DFT results

We ran HSE06 on the point defect W_Al in wurtzite AlN (space group No. 186) (charge -1, spin 2, about Cs symmetry, nucleus: Al with 4 N at 1.85 to 1.91 Å, 2.92 Å from the atom with the most spin, mean of 2 alike) (remark: sensitive to the k-mesh; the isotropic part lacks core polarization) and found that its principal ²⁷Al hyperfine value (smallest in size) is 2.23 MHz, its principal ²⁷Al hyperfine value (middle in size) is 4.02 MHz and its principal ²⁷Al hyperfine value (largest in size) is 6.48 MHz.